PBEsol gives CdLiCs₂F₆ (I4/mmm) a compression modulus of 39 GPa.

PET-MAD-S 1.6 (machine-learned potential) gives Sn₅C₃Si₂ (Cm) a compression modulus of 79 GPa.

PET-OMAD-S (machine-learned potential) gives cotunnite-type PbBr₂ (Pnma) (at p = 6 GPa) a compression modulus of 60 GPa.

PBEsol predicts that AlNb2GaSb2 (P-4m2) has a compression modulus of 128 GPa.

MACE-MPA-0 (machine-learned potential) predicts that AlLuY₂O (P4/mmm) has a compression modulus of 78 GPa.

PET-OMat-S (machine-learned potential) gives ScYCs₂S₄ (P3̄m1) a compression modulus of 43 GPa.

PET-OMat-S (machine-learned potential) gives BaZn4GeSi2 (P4/mmm) a compression modulus of 60 GPa.

PBEsol predicts that InIrS (Pmn2₁) has a compression modulus of 133 GPa.